First-principles data

## Cu2SiS3 (space group Cmc21), holes
r2SCAN with spin–orbit coupling results
Seebeck coefficient S at T = 600 K and doping concentration 1e+18 cm⁻³: 638 μV/K
Seebeck coefficient S at T = 600 K and doping concentration 1e+19 cm⁻³: 440 μV/K
Seebeck coefficient S at T = 600 K and doping concentration 1e+20 cm⁻³: 251 μV/K
Seebeck coefficient S at T = 600 K and doping concentration 1e+21 cm⁻³: 115 μV/K

## LuCuO2 (space group P63/mmc), holes
r2SCAN with spin–orbit coupling results
Seebeck coefficient S at T = 600 K and doping concentration 1e+18 cm⁻³: 862 μV/K
Seebeck coefficient S at T = 600 K and doping concentration 1e+19 cm⁻³: 664 μV/K
Seebeck coefficient S at T = 600 K and doping concentration 1e+20 cm⁻³: 465 μV/K
Seebeck coefficient S at T = 600 K and doping concentration 1e+21 cm⁻³: 266 μV/K

## ordered Mg0.5Cd0.5Se (space group Cm), electrons
HSE06 with spin–orbit coupling results
Seebeck coefficient S at T = 600 K and doping concentration 1e+18 cm⁻³: -358 μV/K
Seebeck coefficient S at T = 600 K and doping concentration 1e+19 cm⁻³: -174 μV/K
Seebeck coefficient S at T = 600 K and doping concentration 1e+20 cm⁻³: -53 μV/K

## LiSrBi (space group Pnma), electrons
r2SCAN with spin–orbit coupling results
remark: The undoped crystal's own electrons and holes change the coefficient by 10 μV/K or more up to 10¹⁸ per cm³ at 600 K and up to 10¹⁹ at 900 K, and the second set's often at heavier doping and lower temperature too. Those values hang on the gap, and on giving electrons and holes the same relaxation time. r2SCAN usually makes a gap too narrow. HSE06 gives these bands a gap of 0.50 eV
Seebeck coefficient S at T = 600 K and doping concentration 1e+18 cm⁻³: -382 μV/K
Seebeck coefficient S at T = 600 K and doping concentration 1e+19 cm⁻³: -398 μV/K
Seebeck coefficient S at T = 600 K and doping concentration 1e+20 cm⁻³: -217 μV/K
Seebeck coefficient S at T = 600 K and doping concentration 1e+21 cm⁻³: -77 μV/K

## Sr2NH (strontium nitride hydride) (space group R-3m), holes
r2SCAN with spin–orbit coupling results
remark: The holes are so heavy that they may hop rather than move in bands, which the calculation assumes
Seebeck coefficient S at T = 600 K and doping concentration 1e+18 cm⁻³: 942 μV/K
Seebeck coefficient S at T = 600 K and doping concentration 1e+19 cm⁻³: 744 μV/K
Seebeck coefficient S at T = 600 K and doping concentration 1e+20 cm⁻³: 545 μV/K
Seebeck coefficient S at T = 600 K and doping concentration 1e+21 cm⁻³: 347 μV/K

## YAlO3 (yttrium orthoaluminate) (space group Pnma), holes
r2SCAN with spin–orbit coupling results
Seebeck coefficient S at T = 600 K and doping concentration 1e+18 cm⁻³: 800 μV/K
Seebeck coefficient S at T = 600 K and doping concentration 1e+19 cm⁻³: 602 μV/K
Seebeck coefficient S at T = 600 K and doping concentration 1e+20 cm⁻³: 405 μV/K
Seebeck coefficient S at T = 600 K and doping concentration 1e+21 cm⁻³: 219 μV/K

## BaTa6O16 (space group Amm2), holes
r2SCAN with spin–orbit coupling results
Seebeck coefficient S at T = 600 K and doping concentration 1e+18 cm⁻³: 704 μV/K
Seebeck coefficient S at T = 600 K and doping concentration 1e+19 cm⁻³: 506 μV/K
Seebeck coefficient S at T = 600 K and doping concentration 1e+20 cm⁻³: 308 μV/K
Seebeck coefficient S at T = 600 K and doping concentration 1e+21 cm⁻³: 122 μV/K

## BeP2 (beryllium diphosphide) (space group C2/c), holes
HSE06 with spin–orbit coupling results
Seebeck coefficient S at T = 600 K and doping concentration 1e+18 cm⁻³: 593 μV/K
Seebeck coefficient S at T = 600 K and doping concentration 1e+19 cm⁻³: 396 μV/K
Seebeck coefficient S at T = 600 K and doping concentration 1e+20 cm⁻³: 212 μV/K
Seebeck coefficient S at T = 600 K and doping concentration 1e+21 cm⁻³: 83 μV/K

## SrAl2S4 (strontium thioaluminate) (space group Fddd), electrons
r2SCAN with spin–orbit coupling results
Seebeck coefficient S at T = 600 K and doping concentration 1e+18 cm⁻³: -594 μV/K
Seebeck coefficient S at T = 600 K and doping concentration 1e+19 cm⁻³: -398 μV/K
Seebeck coefficient S at T = 600 K and doping concentration 1e+20 cm⁻³: -214 μV/K
Seebeck coefficient S at T = 600 K and doping concentration 1e+21 cm⁻³: -60 μV/K

## SnGe2O6 (space group C2/c), electrons
HSE06 with spin–orbit coupling results
Seebeck coefficient S at T = 600 K and doping concentration 1e+18 cm⁻³: -449 μV/K
Seebeck coefficient S at T = 600 K and doping concentration 1e+19 cm⁻³: -255 μV/K
Seebeck coefficient S at T = 600 K and doping concentration 1e+20 cm⁻³: -94 μV/K

## SrZrO3 (strontium zirconate) (space group Imma), holes
r2SCAN with spin–orbit coupling results
Seebeck coefficient S at T = 600 K and doping concentration 1e+18 cm⁻³: 833 μV/K
Seebeck coefficient S at T = 600 K and doping concentration 1e+19 cm⁻³: 635 μV/K
Seebeck coefficient S at T = 600 K and doping concentration 1e+20 cm⁻³: 437 μV/K
Seebeck coefficient S at T = 600 K and doping concentration 1e+21 cm⁻³: 244 μV/K

## NH4BePO4 (ammonium beryllium phosphate) (space group Pna21), electrons
r2SCAN with spin–orbit coupling results
Seebeck coefficient S at T = 600 K and doping concentration 1e+18 cm⁻³: -504 μV/K
Seebeck coefficient S at T = 600 K and doping concentration 1e+19 cm⁻³: -308 μV/K
Seebeck coefficient S at T = 600 K and doping concentration 1e+20 cm⁻³: -131 μV/K

## Sr2LaTa3O11 (space group Immm), holes
r2SCAN with spin–orbit coupling results
Seebeck coefficient S at T = 600 K and doping concentration 1e+18 cm⁻³: 732 μV/K
Seebeck coefficient S at T = 600 K and doping concentration 1e+19 cm⁻³: 534 μV/K
Seebeck coefficient S at T = 600 K and doping concentration 1e+20 cm⁻³: 337 μV/K
Seebeck coefficient S at T = 600 K and doping concentration 1e+21 cm⁻³: 155 μV/K

## InAlSeS2 (space group Cmc21), electrons
HSE06 with spin–orbit coupling results
Seebeck coefficient S at T = 600 K and doping concentration 1e+18 cm⁻³: -430 μV/K
Seebeck coefficient S at T = 600 K and doping concentration 1e+19 cm⁻³: -240 μV/K
Seebeck coefficient S at T = 600 K and doping concentration 1e+20 cm⁻³: -108 μV/K
Seebeck coefficient S at T = 600 K and doping concentration 1e+21 cm⁻³: -75 μV/K

## FeSi-type PdAl, electrons
r2SCAN with spin–orbit coupling results
remark: The undoped crystal's own electrons and holes change the coefficient by 10 μV/K or more up to 10²¹ per cm³ at 300 K, up to 10²¹ at 600 K and up to 10²¹ at 900 K, and the second set's often at heavier doping and lower temperature too. Those values, of which some even have their sign reversed, hang on the overlap, and on giving electrons and holes the same relaxation time. HSE06 gives these bands no gap
Seebeck coefficient S at T = 600 K and doping concentration 1e+18 cm⁻³: 25 μV/K
Seebeck coefficient S at T = 600 K and doping concentration 1e+19 cm⁻³: 25 μV/K
Seebeck coefficient S at T = 600 K and doping concentration 1e+20 cm⁻³: 25 μV/K
Seebeck coefficient S at T = 600 K and doping concentration 1e+21 cm⁻³: 22 μV/K

## Sr2MgTeO6 (space group C2/m), electrons
HSE06 with spin–orbit coupling results
Seebeck coefficient S at T = 600 K and doping concentration 1e+18 cm⁻³: -474 μV/K
Seebeck coefficient S at T = 600 K and doping concentration 1e+19 cm⁻³: -279 μV/K
Seebeck coefficient S at T = 600 K and doping concentration 1e+20 cm⁻³: -111 μV/K

## HgPdP2O7 (space group C2/c), holes
HSE06 with spin–orbit coupling results
remark: The holes are so heavy that they may hop rather than move in bands, which the calculation assumes
Seebeck coefficient S at T = 600 K and doping concentration 1e+18 cm⁻³: 795 μV/K
Seebeck coefficient S at T = 600 K and doping concentration 1e+19 cm⁻³: 597 μV/K
Seebeck coefficient S at T = 600 K and doping concentration 1e+20 cm⁻³: 398 μV/K
Seebeck coefficient S at T = 600 K and doping concentration 1e+21 cm⁻³: 200 μV/K

## orthorhombic aluminum molybdate, holes
r2SCAN with spin–orbit coupling results
Seebeck coefficient S at T = 600 K and doping concentration 1e+18 cm⁻³: 771 μV/K
Seebeck coefficient S at T = 600 K and doping concentration 1e+19 cm⁻³: 573 μV/K
Seebeck coefficient S at T = 600 K and doping concentration 1e+20 cm⁻³: 375 μV/K
Seebeck coefficient S at T = 600 K and doping concentration 1e+21 cm⁻³: 185 μV/K

## rock-salt strontium polonide, electrons
HSE06 with spin–orbit coupling results
Seebeck coefficient S at T = 600 K and doping concentration 1e+18 cm⁻³: -563 μV/K
Seebeck coefficient S at T = 600 K and doping concentration 1e+19 cm⁻³: -366 μV/K
Seebeck coefficient S at T = 600 K and doping concentration 1e+20 cm⁻³: -180 μV/K
Seebeck coefficient S at T = 600 K and doping concentration 1e+21 cm⁻³: -54 μV/K

## SnSe3 (space group P21/m), holes
HSE06 with spin–orbit coupling results
Seebeck coefficient S at T = 600 K and doping concentration 1e+18 cm⁻³: 20 μV/K
Seebeck coefficient S at T = 600 K and doping concentration 1e+19 cm⁻³: 21 μV/K
Seebeck coefficient S at T = 600 K and doping concentration 1e+20 cm⁻³: 27 μV/K
Seebeck coefficient S at T = 600 K and doping concentration 1e+21 cm⁻³: 28 μV/K

## MgBe2Te3 (space group Cc), electrons
r2SCAN with spin–orbit coupling results
Seebeck coefficient S at T = 600 K and doping concentration 1e+18 cm⁻³: -492 μV/K
Seebeck coefficient S at T = 600 K and doping concentration 1e+19 cm⁻³: -300 μV/K
Seebeck coefficient S at T = 600 K and doping concentration 1e+20 cm⁻³: -155 μV/K
Seebeck coefficient S at T = 600 K and doping concentration 1e+21 cm⁻³: -56 μV/K

## geikielite (magnesium titanate) (space group R-3), electrons
HSE06 with spin–orbit coupling results
Seebeck coefficient S at T = 600 K and doping concentration 1e+18 cm⁻³: -870 μV/K
Seebeck coefficient S at T = 600 K and doping concentration 1e+19 cm⁻³: -671 μV/K
Seebeck coefficient S at T = 600 K and doping concentration 1e+20 cm⁻³: -473 μV/K
Seebeck coefficient S at T = 600 K and doping concentration 1e+21 cm⁻³: -274 μV/K

## Ba2Bi2O2Se3 (space group C2/m), holes
HSE06 with spin–orbit coupling results
Seebeck coefficient S at T = 600 K and doping concentration 1e+18 cm⁻³: 597 μV/K
Seebeck coefficient S at T = 600 K and doping concentration 1e+19 cm⁻³: 400 μV/K
Seebeck coefficient S at T = 600 K and doping concentration 1e+20 cm⁻³: 216 μV/K
Seebeck coefficient S at T = 600 K and doping concentration 1e+21 cm⁻³: 76 μV/K

## Rb2Pt3S4 (space group Fmmm), electrons
r2SCAN with spin–orbit coupling results
Seebeck coefficient S at T = 600 K and doping concentration 1e+18 cm⁻³: -703 μV/K
Seebeck coefficient S at T = 600 K and doping concentration 1e+19 cm⁻³: -505 μV/K
Seebeck coefficient S at T = 600 K and doping concentration 1e+20 cm⁻³: -310 μV/K
Seebeck coefficient S at T = 600 K and doping concentration 1e+21 cm⁻³: -127 μV/K